Q: What does DFT (r2SCAN) give for interstitial O at the (101) twin boundary in C54 TiSi2 (most stable interstitial site, one solute atom per 0.80 nm², with a the shortest axis and c the longest) (remark: not checked against measurements)?
A: The segregation energy from an interstitial site in bulk TiSi2 (negative if bound) is -0.46 eV.

Task: estimate the RPBE result for O (interstitial) at the TiSi2(001)∥TiN(111) coincidence interface (Strukturbericht C54 TiSi2, Ti-terminated TiN) (a single solute atom per 1.38 nm², 7:19 in-plane cell ratio, misoriented by 4.2°, TiN strained -3.1%/-3.6%, shortest axis taken as a and longest as c) (remark: not checked against measurements; an idealized interface, with no sites tried inside the TiN; the host has moments that may be an artifact; the interface was relaxed in a higher electronic state).
Answer: segregation energy from an interstitial site in bulk TiSi2 (negative if bound) (most stable site) -2.58 eV

Q: What does DFT (r2SCAN) give for interstitial O at the coincidence interface of C54 TiSi2(001) with Si-terminated 3C-SiC(111) (a single solute atom per 0.59 nm², 3:7 in-plane cell ratio, misoriented by 10.7°, SiC strained 1.6%/1%, shortest axis taken as a and longest as c) (remark: not checked against measurements; an idealized interface, with no sites tried inside the SiC)?
A: The segregation energy from an interstitial site in bulk TiSi2 (negative if bound) (most stable site) is -2.46 eV.

Q: What does DFT (PBEsol) give for interstitial N at the coherent interface of C54 TiSi2(001) with O-terminated α-quartz SiO2(0001) (one solute atom per 0.59 nm², matched at 1:1 surface cells, rotated by 0.1°, SiO2 strained by -2.9% and -3.4%, with a the shortest axis and c the longest) (remark: not checked against measurements; an idealized interface, with no sites tried inside the SiO2)?
A: The segregation energy from an interstitial site in bulk TiSi2 (negative if bound) (most stable site) is -2.10 eV.

Task: estimate the DFT (r2SCAN) result for interstitial F at the coincidence interface of C54 TiSi2(001) with Ru(0001) (most stable interstitial site, one solute atom per 0.79 nm², matched at 1:3 surface cells, rotated by 29.9°, Ru strained by 2% and 1.4%, with a the shortest axis and c the longest) (remark: not checked against measurements; an idealized interface, with no sites tried inside the Ru).
Answer: segregation energy from an interstitial site in bulk TiSi2 (negative if bound) -0.45 eV

Task: estimate the DFT (PBEsol) result for interstitial O at the coincidence interface of C54 TiSi2(001) with bcc Ta(110) (one solute atom per 1.18 nm², matched at 6:15 surface cells, rotated by 10.7°, Ta strained by 1.6% and 0.2%, with a the shortest axis and c the longest) (remark: not checked against measurements; an idealized interface, with no sites tried inside the Ta).
Answer: segregation energy from an interstitial site in bulk TiSi2 (negative if bound) (most stable site) -2.69 eV

Task: estimate the DFT (r2SCAN) result for interstitial H at the coincidence interface of C54 TiSi2(001) with Ta-terminated WC-type TaN(0001) (most stable interstitial site, one solute atom per 1.38 nm², matched at 7:19 surface cells, rotated by 4.2°, TaN strained by -1.2% and -1.8%, with a the shortest axis and c the longest) (remark: not checked against measurements; an idealized interface, with no sites tried inside the TaN; the host has moments that may be an artifact).
Answer: segregation energy from an interstitial site in bulk TiSi2 (negative if bound) -0.68 eV

Task: estimate the rev-vdW-DF2 result for interstitial C at the coincidence interface of C54 TiSi2(001) with two sheets of graphene (one solute atom per 0.59 nm², matched at 1:4 surface cells, rotated by 0.1°, graphene strained by -2.8% and -3.4%, with a the shortest axis and c the longest) (remark: not checked against measurements; an idealized interface, with no sites tried inside the graphene).
Answer: segregation energy from an interstitial site in bulk TiSi2 (negative if bound) (most stable site) -1.42 eV